Calculated properties

Q: What does r2SCAN meta-GGA give for Co5Ni3 [Pn-3m]?
A: The mean atomic volume is 10.9 Å³/atom.

Task: estimate the r2SCAN meta-GGA result for Ag2IrWO6 [R3, no. 146].
Answer: mean atomic volume 13.6 Å³/atom